Simulation summary

Task: estimate the HSE06@PBE result for Ga2Se3 (P61) (on the lattice of In2Se3).
Answer: calculated energy gap 1.78 eV
As measured, unstrained Ga2Se3 (β, Cc) has a band gap of 2.04 eV (77 K, indirect, electroabsorption).

Task: estimate the DFT (PBEsol) result for bismuth scandate (BiScO3) (P3m1, trigonal) (remark: doubtful: the cell is unstable against strain in DFT).
Answer: stiffness matrix element C11 164.0 GPa, stiffness matrix element C12 154.6 GPa, stiffness matrix element C13 84.33 GPa, stiffness matrix element C33 130.7 GPa and stiffness matrix element C44 57.81 GPa